CuAu-I GaAlAs2, lead-on-aluminum substitution (PbAl), an ordered alloy | DD-RSH-CAM (remark: spin-orbit coupling matters here, and is left out; this method missed its lab check) | charge-state transition level (1+/0) referenced to the VBM 1.56 eV | charge-state transition level (1+/0) under the CBM 0.47 eV | charge-state transition level (0/1-) referenced to the VBM 1.85 eV | charge-state transition level (0/1-) under the CBM 0.19 eV
Ag on S's site in free-standing monolayer 2H-MoS2 | HSE06 (remark: such values missed their lab check) | charge-state transition level (1+/0) referenced to the VBM 0.83 eV | charge-state transition level (1+/0) under the CBM 1.39 eV | Fermi-level position of the +1/0 charge-state transition, with the vacuum level as zero -5.54 eV | charge-state transition level (0/1-) referenced to the VBM 1.77 eV | charge-state transition level (0/1-) under the CBM 0.45 eV | Fermi-level position of the 0/-1 charge-state transition, with the vacuum level as zero -4.61 eV
Ti_ad on free-standing ML SnO | r²SCAN+rVV10 + SOC (remark: the electrons may not be bound; the same atoms are lower as another defect; an unsure charge correction; such values missed their lab check) | charge-state transition level (0/2-) referenced to the VBM 3.92 eV | charge-state transition level (0/2-) under the CBM -0.51 eV | Fermi-level position of the 0/-2 charge-state transition, with the vacuum level as zero -1.94 eV
Si, substitutional aluminum dopant (AlSi) | HSE06 (remark: may be too deep; not checked against measurements) | charge-state transition level (0/1-) referenced to the VBM 0.20 eV | charge-state transition level (0/1-) under the CBM 0.94 eV [measured: Si (Fd-3m): defect level above the valence band 68.9 meV (for Al, acceptor, Si site), defect level above the valence band 0.072 eV (for Al, shallow acceptor)]
single interstitial Ga atom in a-Si2N2O, mean over cells' lowest sites | r²SCAN+rVV10 on r²SCAN geometries (remark: not checked against measurements; a learned potential made the glass; the guest binds to a flaw of the glass in some cells; an electronic state is unsure) | charge-state transition level (1+/0) referenced to the VBM 2.16 eV
free-standing single layer of 1T-SnS2 with one adsorbed indium atom | r²SCAN+rVV10 + SOC (remark: a shallow level, mostly set by the cell's size; depends on the cell's size; such values missed their lab check) | charge-state transition level (1+/0) referenced to the VBM 1.53 eV | charge-state transition level (1+/0) under the CBM 0.42 eV | Fermi-level position of the +1/0 charge-state transition, with the vacuum level as zero -5.58 eV
ζ-Nb2O5, titanium interstitial (Ti_i) | HSE06 (remark: a lower state may be missing; less sure for a partly filled d or f shell; the host's gap is unsure; this method missed its lab check) | charge-state transition level (4+/3+) referenced to the VBM 3.30 eV | charge-state transition level (4+/3+) under the CBM 0.87 eV | charge-state transition level (3+/2+) referenced to the VBM 3.78 eV | charge-state transition level (3+/2+) under the CBM 0.39 eV
sinoite (Si2ON2), lanthanum-on-silicon substitution (LaSi) | HSE06 (remark: the carriers may be the host's own; less sure for a partly filled d or f shell; the host's gap may be too narrow; not checked against measurements) | charge-state transition level (0/1-) referenced to the VBM 1.90 eV | charge-state transition level (0/1-) under the CBM 4.70 eV | charge-state transition level (1-/3-) referenced to the VBM 6.13 eV | charge-state transition level (1-/3-) under the CBM 0.47 eV
zinc-blende ZnS [F-43m], interstitial H, in its lowest form at each charge | DD-r²SCAN (remark: not checked against measurements) | charge-state transition level (1+/1-) referenced to the VBM 2.42 eV | pressure coefficient of the (+1/-1) transition level relative to the valence band maximum -32 meV/GPa | pressure coefficient of the energy separation from the (+1/-1) level up to the CBM 93 meV/GPa
4H-SiC [P63mc], vacancy of Si, on the hexagonal site of Si, net spin 2 μB at charge 0 and 3 μB at charge -1, in a metastable form at charge 0 | HISS (remark: may be a broken-symmetry spin state; this method missed its lab check) | charge-state transition level (0/1-) referenced to the VBM 1.73 eV | charge-state transition level (0/1-) under the CBM 1.95 eV
hexagonal La2O3 [P-3m1], interstitial F | HSE06 (remark: a lower state may be missing; r2SCAN misplaces the host's 4f levels; a charge may not be stable; the host's gap may be too narrow; the guest may have taken a host atom's site; this method missed its lab check) | charge-state transition level (3+/2+) referenced to the VBM 0.13 eV | charge-state transition level (3+/2+) under the CBM 5.15 eV
α-quartz SiO2 [P3221], P on Si's site next to a vacancy of O, net spin 0 μB at charge +3 and 1 μB at charge +2, in a metastable form at charge +3 | HISS (remark: the pair isn't bound at some charges; an unsure charge correction; this method missed its lab check) | charge-state transition level (3+/2+) referenced to the VBM 0.96 eV | charge-state transition level (3+/2+) under the CBM 8.02 eV
an extra Cu atom in organosilicate glass (SiCOH) with CH2 as a quarter of its bridges, mean over cells' lowest sites | PBEsol on r²SCAN geometries (remark: not checked against measurements; the glass is a bond-switching model) | charge-state transition level (1+/1-) referenced to the VBM 2.85 eV
an adatom of H on free-standing monolayer arsenene (buckled honeycomb) | HSE06 (remark: such values missed their lab check) | charge-state transition level (1+/0) referenced to the VBM 0.96 eV | charge-state transition level (1+/0) under the CBM 1.32 eV | Fermi-level position of the +1/0 charge-state transition, with the vacuum level as zero -4.90 eV | charge-state transition level (0/1-) referenced to the VBM 1.72 eV | charge-state transition level (0/1-) under the CBM 0.55 eV | Fermi-level position of the 0/-1 charge-state transition, with the vacuum level as zero -4.14 eV
an adatom of Al on free-standing monolayer 1T-ZrSe2 | HSE06 (remark: a shallow level, mostly set by the cell's size; depends on the cell's size; such values missed their lab check) | charge-state transition level (1+/0) referenced to the VBM 1.00 eV | charge-state transition level (1+/0) under the CBM 0.21 eV | Fermi-level position of the +1/0 charge-state transition, with the vacuum level as zero -5.18 eV
N on S's site beside N on S's site in the same plane in free-standing monolayer 2H-WS2 | r²SCAN+rVV10 + SOC (remark: such values missed their lab check) | charge-state transition level (0/1-) referenced to the VBM 0.80 eV | charge-state transition level (0/1-) under the CBM 0.91 eV | Fermi-level position of the 0/-1 charge-state transition, with the vacuum level as zero -4.92 eV | charge-state transition level (1-/2-) referenced to the VBM 1.82 eV | charge-state transition level (1-/2-) under the CBM -0.11 eV | Fermi-level position of the -1/-2 charge-state transition, with the vacuum level as zero -3.90 eV
magnesium oxide MgO, hydrogen-vacancy pair (H_i–V_Mg), in its lowest form at each charge | DD-r²SCAN (remark: not checked against measurements) | charge-state transition level (1+/0) referenced to the VBM 1.28 eV | pressure coefficient of the (+1/0) transition level relative to the valence band maximum -8 meV/GPa | pressure coefficient of the energy separation from the (+1/0) level up to the CBM 73 meV/GPa
Zr_W–H_ad defect pair in a free-standing trigonal-prismatic (2H) WSe2 monolayer | HSE06 (remark: depends on the cell's size; the same atoms are lower as another defect; such values missed their lab check) | charge-state transition level (1+/0) referenced to the VBM -0.22 eV | charge-state transition level (1+/0) under the CBM 2.29 eV | Fermi-level position of the +1/0 charge-state transition, with the vacuum level as zero -5.69 eV
hafnium zirconium oxide HfZrO4 [Pc, no. 7], manganese-on-hafnium substitution (MnHf), net spin 4 μB at charge -1 and 5 μB at charge -2 | DD-r²SCAN | charge-state transition level (1-/2-) referenced to the VBM 2.98 eV | charge-state transition level (1-/2-) under the CBM 3.36 eV
beta-Si3N4 [P63/m], As on Si's site | HSE06 (remark: the host's gap may be too narrow; this method missed its lab check) | charge-state transition level (1+/1-) referenced to the VBM 3.13 eV | charge-state transition level (1+/1-) under the CBM 2.63 eV | charge-state transition level (1-/3-) referenced to the VBM 4.90 eV | charge-state transition level (1-/3-) under the CBM 0.87 eV
interstitial oxygen in low-density amorphous InGaZnO4 (4.75 g/cm³), at a site where it rests at charge 0 as a peroxide ion, with O bonded to Ga at 1.94 Å, Zn at 2.21 Å, and O bonded to Ga at 2.05 Å, In at 2.21 Å | r2SCAN (remark: a learned potential made the glass; not checked against measurements, and a related check on crystals missed; one site in one model; includes a lasting rearrangement of the glass) | charge-state transition level (0/2-) referenced to the VBM 0.49 eV
As2Se3 [C2/m, no. 12], boron interstitial (B_i) | r²SCAN+rVV10 with HSE06 band edges (remark: a charge may not be stable; a lower state may be missing; this method missed its lab check) | charge-state transition level (3+/1+) referenced to the VBM 0.24 eV | charge-state transition level (3+/1+) under the CBM 0.82 eV | charge-state transition level (1+/3-) referenced to the VBM 0.84 eV | charge-state transition level (1+/3-) under the CBM 0.22 eV
substitutional N at the O site in a-InGaZnO with In:Ga:Zn = 2:2:1, at an O site originally bonded to Ga at 1.84 Å, Zn at 2.02 Å, In at 2.09 Å | HSE06 (remark: a learned potential made the glass; not checked against measurements, and a related check on crystals missed; one site in one model) | charge-state transition level (1+/1-) referenced to the VBM 1.84 eV
β-Ga2O3 [C2/m], K on Ga's site, on the 4i site with 6 O neighbours at a mean 2.00 Å | r²SCAN with HSE06 band edges + a polaron self-interaction correction (remark: a lower state may be missing; the host's gap may be too narrow) | charge-state transition level (1-/2-) referenced to the VBM 2.08 eV | charge-state transition level (1-/2-) under the CBM 2.12 eV
rutile SnO2 [P42/mnm], Zn on Sn's site | r²SCAN with HSE06 band edges + a polaron self-interaction correction (remark: may be too deep; the host's gap may be too narrow; the carriers probably lie mostly on the host's atoms) | charge-state transition level (1-/2-) referenced to the VBM 1.65 eV | charge-state transition level (1-/2-) under the CBM 1.21 eV
Ba_i in a-SiN:H ([H] = 20 at.%), mean over cells' lowest sites | HSE06 on r²SCAN geometries (remark: not checked against measurements; the glass is a bond-switching model; the guest binds to a flaw of the glass in some cells) | charge-state transition level (2+/0) referenced to the VBM 2.44 eV
substitutional Os on the Mo site in freestanding 2H-MoTe2 monolayer | r²SCAN+rVV10 (remark: such values missed their lab check) | charge-state transition level (2+/1+) referenced to the VBM -0.25 eV | charge-state transition level (2+/1+) under the CBM 1.42 eV | Fermi-level position of the +2/+1 charge-state transition, with the vacuum level as zero -5.33 eV | charge-state transition level (1+/0) referenced to the VBM 0.40 eV | charge-state transition level (1+/0) under the CBM 0.78 eV | Fermi-level position of the +1/0 charge-state transition, with the vacuum level as zero -4.68 eV
substitutional N at the O site in a-InGaZnO with In:Ga:Zn = 4:2:3, at an O site originally bonded to Ga at 1.85 Å, Zn at 1.87 Å, In at 2.14 Å | r2SCAN (remark: a learned potential made the glass; not checked against measurements, and a related check on crystals missed; one site in one model) | charge-state transition level (1+/1-) referenced to the VBM 0.43 eV
gallium nitride GaN, iridium-on-gallium substitution (IrGa) | HSE06 (remark: spin-orbit coupling matters here, and is left out; less sure for a partly filled d or f shell; the host's gap may be too narrow) | charge-state transition level (2+/1+) referenced to the VBM 1.36 eV | charge-state transition level (2+/1+) under the CBM 1.85 eV | charge-state transition level (1+/0) referenced to the VBM 1.92 eV | charge-state transition level (1+/0) under the CBM 1.29 eV | charge-state transition level (0/1-) referenced to the VBM 2.56 eV | charge-state transition level (0/1-) under the CBM 0.65 eV
gamma-InSe [R3m], interstitial Mg | r²SCAN+rVV10 with HSE06 band edges + a hydrogenic model with r²SCAN's band mass (remark: a lower state may be missing; not converged with the cell's size) | charge-state transition level (1+/0) referenced to the VBM 1.14 eV | charge-state transition level (1+/0) under the CBM 0.02 eV
indium phosphide InP, hydrogen-nitrogen pair (H_i–N_P), in its lowest form at each charge | r2SCAN | charge-state transition level (1+/0) referenced to the VBM 0.99 eV | pressure coefficient of the (+1/0) transition level relative to the valence band maximum -11 meV/GPa | pressure coefficient of the energy separation from the (+1/0) level up to the CBM 96 meV/GPa
aluminum arsenide AlAs, gold interstitial (Au_i) | HSE06 (remark: a lower state may be missing; spin-orbit coupling matters here, and is left out; less sure for a partly filled d or f shell; a charge may not be stable; this method missed its lab check) | charge-state transition level (1+/0) referenced to the VBM 1.64 eV | charge-state transition level (1+/0) under the CBM 0.45 eV | charge-state transition level (0/1-) referenced to the VBM 1.74 eV | charge-state transition level (0/1-) under the CBM 0.35 eV